Calculated properties

* aqueous oxidation of the Si-H bond of SiH(CH3)2-H (a cluster model of hydrogen-rich SiC or SiCO) by HO2⁻, oxidation in a single elementary step, 1 molar etchant, 3 more waters included explicitly: ωB97M-V/C-PCM//B3LYP-D4 (remark: this method missed its lab check) G_rel of the reactant complex (RC) at 25 °C, with the infinitely separated reactants set to zero 25.9 kJ/mol, TS free energy vs. isolated reactants (Si-O and H-O made, Si-H and O-O broken, with H transfer) at 25 °C 84.0 kJ/mol, Gibbs free energy of the product complex relative to the separated reactants at 25 °C -427.1 kJ/mol
* freestanding (101)-oriented tetragonal Hf0.5Zr0.5O2 (P42/nmc) thin film with a thickness of 5 cation layers, orientation given in the axes of a 3.6 × 3.6 × 5.2 Å cell, Hf planes alternating with Zr planes, 3 NH3 per surface, in-plane cell area 45 Å²: r2SCAN+rVV10 (remark: not checked against measurements; the bare film is only metastable; it may have no barrier to the lower form; only metastable) ΔE_ads per NH3 vs. the bare slab (exothermic if negative) -1.037 eV
* initially bare Mo(211), after adsorbing 2.1 Br per nm², reaction Br(g) → Br(surface), 0.97 nm² cell: RPBE//r2SCAN+rVV10 (remark: r2SCAN+rVV10 missed its lab check; its electronic state is in doubt; r2SCAN+rVV10's magnetism here may be an artefact) ΔE_r averaged over coverage from 0 to this value -3.82 eV
* hydrogenated amorphous silicon-carbon alloy (a-SiC:H) with 42 at.% H (model composition Si40C44H60), reaction Si-CH3 + HBr → Si-Br + CH4 of one molecule with one Si-CH3 bond, 1.89 Å bond (low-product choice), Si attacked with 4 C neighbours, leaving C with 3 H and 1 Si neighbours at 104°, 109° and 122° to the bond: r2SCAN+rVV10 (remark: the glass is a bond-switching model; the highest of 2 saddles; a higher saddle may lie on the way) theoretical zone-center band gap of the transition-state supercell 2.96 eV
* a-InGaZnO4, bare surface, band of the Al-O stretch of O bonded to Al and two Zn (one mode per cell) at the reacting site after the step AlMe2* → AlMe* + Me* (earlier: AlMe3 monomer dissociates at its bond to Me), 1.2 nm² surface cell: PBEsol (remark: not checked against measurements; one small patch, and a learned potential made the glass; the product may have lower forms; rough, from few k-points) integrated IR absorption intensity per cell, summed over both in-plane polarisations 95 km/mol
* monoclinic hafnium dioxide, silver on the hafnium site, charge +1, atom: O with 1 Ag at 2.00 Å and 2 Hf at 2.09 to 2.12 Å, 2.0 Å from the defect: r2SCAN ground-state partial charge on oxygen from Bader analysis -1.00 e
* iridium monosilicide (#62), lanthanum on the silicon site: r2SCAN QTAIM atomic charge q(La) 1.36 e, La site moment, m(La) 0 μ_B, defect relaxation volume 20.3 Å^3, closest La-Ir contact 2.67 Å, closest La-Si contact 3.03 Å
* aqueous-phase Si–C bond cleavage by H2O in a Si(OH)3-CH3 cluster model of low-k organosilicate glass, 1 further explicit water, in pure water, direct path with no adduct: ωB97M-V/SMD//B3LYP-D4 (remark: this method missed its lab check) electronic complexation energy (reactant complex minus separated reactants) -32.0 kJ/mol, relative electronic energy of the saddle point, Si-O formation, Si-C rupture and single H transfer, referenced to the infinitely separated reactants 169.7 kJ/mol, E_el(product complex) − E_el(separated reactants) -107.6 kJ/mol